DFT results

With DFT (r2SCAN), we obtain for Ni3PdPt (C2/m) an E$_{f}$ of 0.01 eV atom⁻¹.
With r2SCAN+rVV10, we obtain for C3H9AlCl3P (P21/m) an E$_{f}$ of -0.63 eV atom⁻¹.
Calculations on triclinic Li$_{4}$As$_{2}$O$_{7}$ (P-1) with DFT (r2SCAN) yield an E$_{f}$ of -1.94 eV atom⁻¹.
With DFT (r2SCAN), we obtain for MgNbRu2 (Fm-3m) an E$_{f}$ of -0.30 eV atom⁻¹.
Calculations on triclinic C$_{30}$H$_{40}$S$_{8}$ (P-1) with r2SCAN+rVV10 yield an E$_{f}$ of -0.06 eV atom⁻¹.
Calculations on monoclinic Ca$_{4}$AuGa (C2/c) with DFT (r2SCAN) yield an E$_{f}$ of -0.48 eV atom⁻¹.
Calculations on monoclinic N$_{2}$S$_{3}$O$_{2}$ (C2/c) with r2SCAN+rVV10 yield an E$_{f}$ of -0.16 eV atom⁻¹.
Calculations on monoclinic Ba$_{2}$Pt$_{6}$GaSn (C2/m) with DFT (r2SCAN) yield an E$_{f}$ of -0.75 eV atom⁻¹.
Calculations on Pu2H3Se (P63/mmc) with DFT (r2SCAN) yield an E$_{f}$ of -1.05 eV atom⁻¹.
With DFT (r2SCAN), we obtain for Cs3AuSi4 (Pmmn) an E$_{f}$ of -0.24 eV atom⁻¹.
Calculations on K2CeSc2S6 (C2/m) with r2SCAN+rVV10 yield an E$_{f}$ of -2.03 eV atom⁻¹.
Calculations on orthorhombic Sr$_{2}$EuFeO$_{5}$ (Fmmm) with r2SCAN+U yield an E$_{f}$ of -2.73 eV atom⁻¹.
With r2SCAN+rVV10, we obtain for RbBiBe2Cl8 (R-3) an E$_{f}$ of -1.65 eV atom⁻¹.
With DFT (r2SCAN), we obtain for tetragonal SrScPt$_{2}$Zn (I-4m2) an E$_{f}$ of -0.96 eV atom⁻¹.
With r2SCAN+U, we obtain for tetragonal NpPu$_{4}$O$_{10}$ (I4/m) an E$_{f}$ of -3.62 eV atom⁻¹.
With DFT (r2SCAN), we obtain for LaCo2Ni3 (Pmma) an E$_{f}$ of -0.08 eV atom⁻¹.
Calculations on monoclinic LiO$_{2}$ (P2$_{1}$/c) with DFT (r2SCAN) yield an E$_{f}$ of -0.95 eV atom⁻¹.
With r2SCAN+rVV10, we obtain for monoclinic K$_{2}$PbBr$_{6}$ (P2$_{1}$/c) an E$_{f}$ of -1.22 eV atom⁻¹.
Calculations on Rb3Sc2UTe6 (C2/m) with r2SCAN+rVV10 yield an E$_{f}$ of -1.39 eV atom⁻¹.
Calculations on orthorhombic MgNiGe$_{3}$ (Cmmm) with DFT (r2SCAN) yield an E$_{f}$ of -0.09 eV atom⁻¹.
With r2SCAN+rVV10, we obtain for trigonal SrLaRh (P3m1) an E$_{f}$ of -0.39 eV atom⁻¹.
Calculations on MgMn2Br6 (C2/m) with r2SCAN+U+rVV10 yield an E$_{f}$ of -1.41 eV atom⁻¹.
Calculations on Nd2ONBr (P3m1) with DFT (r2SCAN) yield an E$_{f}$ of -2.55 eV atom⁻¹.
Calculations on rhombohedral Fr$_{2}$AlTe$_{3}$O$_{12}$ (R-3m) with DFT (r2SCAN) yield an E$_{f}$ of -1.50 eV atom⁻¹.